DFT results

TiTaN₂ (I4₁/amd, no. 141), V_Ta–F complex, F with 6 N, 2 Ta and 1 Ti nearest neighbours, one Ti moved onto an Ta site (Ti_Ta antisite) by RPBE on rescaled r2SCAN geometries (remark: not checked against measurements; the real crystal is probably full of vacancies, unlike this ideal one; the lone vacancy reconstructs, with one Ti atom moved from its own site to a site of Ta) -> binding energy of interstitial fluorine to the vacancy excluding ZPE (positive for attraction) 1.50 eV, zero-point-corrected vacancy binding energy E_bind of interstitial F (ZPE from r2SCAN, positive when binding is favorable) 1.51 eV
Ta5N6 (P63/mcm), F trapped at a vacancy of N, F next to 4 Ta and 4 N by PBEsol on rescaled r2SCAN geometries (remark: not checked against measurements; the real crystal is probably full of vacancies, unlike this ideal one) -> binding energy of interstitial fluorine to the vacancy excluding ZPE (positive for attraction) 3.02 eV, zero-point-corrected vacancy binding energy E_bind of interstitial F (ZPE from r2SCAN, positive when binding is favorable) 3.04 eV
vanadium (Im-3m, no. 229), one fluorine atom captured by a single vacancy, F coordinated by 5 V by r2SCAN+rVV10 on rescaled r2SCAN geometries (remark: not checked against measurements; run without spin, though r2SCAN would give the crystal moments) -> binding energy of interstitial fluorine to the vacancy excluding ZPE (positive for attraction) 1.31 eV, zero-point-corrected vacancy binding energy E_bind of interstitial F (ZPE from r2SCAN, positive when binding is favorable) 1.32 eV
niobium diboride (P6/mmm, no. 191), V_B–F complex, F coordinated by 1 B by r2SCAN+rVV10 on rescaled r2SCAN geometries (remark: not checked against measurements; the real crystal is probably full of vacancies, unlike this ideal one) -> binding energy of interstitial fluorine to the vacancy excluding ZPE (positive for attraction) 2.23 eV, zero-point-corrected vacancy binding energy E_bind of interstitial F (ZPE from r2SCAN, positive when binding is favorable) 2.24 eV